DFT results

At the PBEsol level, a (001) superlattice of perovskite SrTiO3 and BaZrO3 (2 and 2 cation planes in turn, stress-free, space group Pc, pseudocubic axes a ≤ b, single domain at 0 K and fixed strain) (remark: the same calculation in r2SCAN+rVV10 missed its lab check; the cell is polar, so this may be a frozen ferroelectric's response; omits the quantum motion that keeps real SrTiO3 non-polar) shows a mean out-of-plane relative permittivity over a field sweep of ±1 MV cm⁻¹ of 53.5, a polarization induced by 1 MV/cm (normal to the layers, in the stiffer sense) of 4.60 μC/cm², an energy density stored at 1 MV/cm (normal to the layers, in the stiffer sense) of 2.27 J/cm³, a polarization induced by 1 MV/cm (normal to the layers, in the softer sense) of 4.70 μC/cm² and an energy density stored at 1 MV/cm (normal to the layers, in the softer sense) of 2.34 J/cm³.

According to harmonic transition-state theory on optB88-vdW//rev-vdW-DF2, the reaction AlH* → Al* + H* on Al-terminated Al3Ti(110) (remark: the same calculation in rev-vdW-DF2 missed its lab check on barriers) has a lg(k_fwd/s⁻¹) at 200 °C of 6.4, a lg(k_fwd/s⁻¹) at 300 °C of 7.5, a lg(k_fwd/s⁻¹) at 400 °C of 8.3 and a log10 of the site-normalized backward rate constant in s⁻¹ at unit coverages, 300 °C of 8.6.

At the scalar-relativistic PBE0 level, a two-atom system of uncharged Fe and Xe in free space (lowest electronic state found, relative to the separate atoms) (remark: not checked against measurements) shows an interaction energy at a separation of 1.3 Å of 46.91 eV, an interaction energy at a separation of 1.4 Å of 31.33 eV, an interaction energy at a separation of 1.5 Å of 21.13 eV, an interaction energy at a separation of 1.6 Å of 14.38 eV, an interaction energy at a separation of 1.8 Å of 6.899 eV and an interaction energy at a separation of 2 Å of 3.377 eV.

According to r²SCAN-D4//ωB97X-D3(BJ), the gas-phase dissociative electron attachment e⁻ + SnOF → SnO + F⁻ (remark: not checked against measurements) has a thermodynamic threshold energy at 0 K of -0.13 eV.

At the PBEsol ΔSCF on HSE06 geometries level, an Al atom (bonded to 4 As at 2.46 Å; 6.4 Å into the AlAs from the interface) in a stack of pseudomorphic AlAs on GaAs(001) (remark: atoms' shifts narrowly missed their lab check; one small model of the interface; the frozen core made Al's shifts 12% off in test molecules) shows an Al 2p CLS vs. mean BE inside AlAs of 0.00 eV, an initial-state shift ΔEB of the Al 2p level relative to its mean in the interior of the AlAs of 0.00 eV and an Al 2p final-state shift vs. the mean BE inside the AlAs layer of 0.00 eV.

At the ωB97X-D3(BJ) level, gaseous NiOI⁻ (triplet, anion of: iodooxonickel) shows a Ni–O separation of 1.647 Å, a Ni–I separation of 2.489 Å and an I–Ni–O interatomic angle of 180 degrees.

According to optB88-vdW//rev-vdW-DF2, the reaction SiI3N(C(CH3)(NCH(CH3)2))(CH(CH3)2)* → SiI2N(C(CH3)(NCH(CH3)2))(CH(CH3)2)* + I* on Si-terminated NiSi2(111) (remark: the same calculation in rev-vdW-DF2 missed its lab check; a lower, chelated state may have been missed; the barrier may be too low, as DFT didn't follow the whole path) has an intrinsic activation energy of the surface step, from the adsorbed reactant of 0.25 eV.

According to LAK on r²SCAN geometries, a Zn atom (bonded to 4 O; 3.55 Å from the defect) at an O vacancy holding one H (charge +1; as H on metal; the missing O was bonded to 2 Ga and 2 Zn; nearest metals Ga at 1.8 Å, Zn at 2.0 Å, Ga at 2.5 Å, Zn at 2.7 Å and Zn at 2.9 Å) in amorphous Ga-Zn mixed oxide with a molar Ga-to-Zn ratio of 1:1 (remark: such values missed their lab check; a learned potential made the glass) has a ⁶⁷Zn NMR quadrupolar coupling parameter C_Q of -18.7 MHz.